Simulation summary

DFT (PBE) gives rhombohedral Co₂PtCu₄ (R3m) (remark: doubtful: it includes the strain energy of another functional's geometry) a formation enthalpy of 0.09 eV/atom.
PBE0@PBE predicts that monoclinic NaLiC₂ (C2/c) (-1.5% biaxial strain parallel to (001)) has a computed minimum direct energy gap of 5.577 eV.
PBE+D3(BJ) predicts that Ta2W2S5Se3 (Cm) (+4.5% biaxial strain in the (100) plane) has an a of 24.94 Å, a lattice constant b of 3.428 Å, a cell parameter along the c axis of 5.936 Å, a volumetric mass density of 7.586 g/cc, a mean NN distance of 2.482 Å and a shortest Ta nearest-neighbour distance of 2.478 Å.
DFT (PBE) gives La4Rh6Ni6Si (Im-3m) a formation enthalpy of -0.44 eV/atom.
DFT (PBEsol) gives monoclinic Sc₂In₃AlN₆ (Pm) (uniaxial strain ∥ [100]: -2%) a V/N of 11.3 Å³ per atom.
r2SCAN meta-GGA predicts that orthorhombic BaSrZr₂O₆ (Cmcm) (biaxially strained by +1.6% in the (001) plane, cell otherwise fixed) has an effective mass of electrons of 0.61 m₀.
DFT (PBE) predicts that trigonal GaAl₇N₈ (P3m1) (biaxially strained by -2.25% in the (0001) plane, cell otherwise fixed) has an effective mass of electrons of 0.34 m₀.
DFT (PBE) predicts that Ba2ZrTiO6 (P4/mmm) (on the lattice of Sr2ZrTiO6) has a computed minimum direct energy gap of 2.423 eV.
PET-OMat-S (machine-learned potential) predicts that monoclinic Ta₂Nb₂V₂C₅N (Pm) (+2% biaxial strain parallel to (001)) has a V/N of 11.5 Å³ per atom.
r2SCAN meta-GGA predicts that monoclinic TiSiN₂O (Cc) has an effective mass of electrons of 6.11 m₀.
DFT (PBE) predicts that hexagonal Ni₇Al₂Ge₂ (P-6m2) has a formation enthalpy of -0.37 eV/atom.
DFT (PBE) predicts that orthorhombic TiMo (Cmmm) (+1% strain along [010], no Poisson relaxation) (remark: without LO-TO splitting) has a top zone-centre optical mode of 225 cm⁻¹.
PBE+U predicts that tetragonal Ba₂SrMn₂O₆ (I4/mmm) has a formation enthalpy of -2.62 eV/atom.
DFT (PBE) predicts that Ni2AuIn3 (Cmmm) (+1% uniaxial strain along [010]) has an a of 5.620 Å, a lattice constant b of 9.265 Å, a cell parameter along the c axis of 4.486 Å, a volumetric mass density of 9.367 g/cc, a mean NN distance of 2.700 Å and a shortest Au nearest-neighbour distance of 2.709 Å.
PBE+D3(BJ) gives TaMo3Se8 (Imm2) (-0.5% biaxial strain in the (010) plane) a V/N of 19.9 Å³ per atom.
HSE06@PBE predicts that a sheet of InTe has an E_vac − E_CBM of 3.48 eV.
HSE06@PBE gives β-quartz SiO₂ (+4.5% [11-20]/[1-100] shear strain) a computed VBM–CBM gap of 7.33 eV. In the lab, unstrained SiO2 (amorphous) shows a band gap of 8.9 eV (approximate).
DFT (PBEsol) predicts that tetragonal KInClBr (P4mm) (biaxially strained by +2% in the (100) plane, cell otherwise fixed) has a mean NN distance of 3.269 Å, a shortest In nearest-neighbour distance of 3.332 Å and a d_max from In to its first coordination shell of 4.099 Å.
DFT (PBEsol) gives monoclinic Fe₂CoNiB₂ (Cm) a formation enthalpy of -0.32 eV/atom.
DFT (PBEsol) predicts that monoclinic SiGe (Cm) (-2% biaxial strain parallel to (010)) (remark: doubtful) has a strain energy per atom of 10.11 meV per atom.
AM05 gives Co2NiSi6 (I4/mmm) a mean density of states in a window of roughly ±0.2 eV centred on E_F of 0.242 states/eV per atom.
DFT-LDA predicts that cubic MnFePd₆ (Fm-3m) (remark: doubtful: it includes the strain energy of another functional's geometry) has a formation enthalpy of -0.06 eV/atom.
PW91 predicts that CrN (I4/mmm) (-2.4% biaxial strain in the (001) plane) has a mean density of states in a window of roughly ±0.4 eV centred on E_F of 0.632 states/eV per atom and a max. atomic spin moment m_s of 1.856 Bohr magnetons. Measurements on unstrained CrN (phase not stated) find an ordered moment of 2.4 μB (for Cr, 77 K).
optB88-vdW gives orthorhombic BN (Fmm2) (-2.4% biaxial strain parallel to (010)) a strain energy per atom of 37.77 meV per atom and a direction-averaged in-plane stress σ_ip (positive for tension) of -29.94 GPa.